Calculated properties

## tetragonal TiTaRu2 (No. 123), under uniaxial strain of +2% in the [001] direction
DFT (PBEsol) results
DOS within ~0.2 eV of EF: 0.797 states/eV per atom
average Fermi velocity: 3.421 10⁵ m/s
energy relative to the unstrained structure: 2.694 meV per atom
uniaxial stress (tension positive): 3.336 GPa

## tetragonal CuIn2Te4 (No. 82)
DFT (PBE) results
DOS within ~0.2 eV of EF: 0.524 states/eV per atom

## hexagonal WC (No. 186)
PW91 results
DOS within ~0.2 eV of EF: 0.252 states/eV per atom
average Fermi velocity: 3.360 10⁵ m/s

## NiCdO4 (Amm2), at 15 GPa
PBE+D3(BJ) results
DOS within ~0.2 eV of EF: 0.460 states/eV per atom
spin polarization near EF: -15.77 %
largest atomic spin magnetic moment: 0.130 Bohr magnetons

## orthorhombic NbMo (No. 65)
rVV10 results
DOS within ~0.2 eV of EF: 0.672 states/eV per atom
average Fermi velocity: 7.149 10⁵ m/s

## tetragonal CdSiSb2 (No. 123), with the lattice vectors of ZnSiSb2
DFT (r2SCAN) results
DOS within ~0.2 eV of EF: 0.442 states/eV per atom

## cubic Mo6PtAl (No. 200)
DFT (r2SCAN) results
remark: doubtful
DOS within ~0.2 eV of EF: 0.553 states/eV per atom

## orthorhombic NbWC2 (No. 47), at a pressure of 3 GPa
DFT (r2SCAN) results
DOS within ~0.2 eV of EF: 0.574 states/eV per atom
average Fermi velocity: 5.029 10⁵ m/s